{"formula": "Zn2SeTe", "sg": "P-4m2", "case": "+1% biaxial strain parallel to (100)", "experiment": "unstrained ZnSe0.5Te0.5 (alloy, F-43m): band gap 2.3 eV", "xc": "LDA", "calculated VBM–CBM gap [eV]": 0.66}
{"formula": "KNbO3", "sg": "Pm-3m", "xc": "optB88-vdW", "calculated VBM–CBM gap [eV]": 1.40}